DFT results

a-Si3N4 surface at coverages of 4.3 nm⁻² for NH2 and 4.3 nm⁻² for NH, etch step (*N)2(*NH)Si(NH2) + HF(g) + NH3(g) → (*N)2SiF(NH2)···*NH2 + NH3(g) (HF adding across the Si-N back bond (to *NH), with NH3 as the proton's relay), at the Si initially bonded to N at 1.71, 1.71, 1.81 and 1.85 Å, 1.16 nm² cell / r2SCAN+rVV10 (remark: not checked against measurements; a proton is already shared or passed in the adsorbed state; one patch of a glass that a learned potential made; one site of one small amorphous model; the surface is metastable, as it has a lower form) / co-adsorption energy of both molecules before reaction (negative if bound) -1.60 eV